Task: estimate the r2SCAN meta-GGA result for interstitial Mo in Gd2Mo3O12 (P-421m) (remark: with the framework broken).
Answer: binding energy of an extra molybdenum atom to the host lattice -3.01 eV